1. reaction Al(acac)I* → AlI* + acac* on Al-terminated θ-CuAl2(001), acac: acetylacetonate: rev-vdW-DF2 (remark: the surface itself rearranges) r(Al···O) of the scissile bond in the transition structure 2.70 angstrom, rigid-slab imaginary frequency at the first-order saddle point, given as a positive number 73 cm⁻¹, zero-point energy contribution to the forward activation barrier -0.04 eV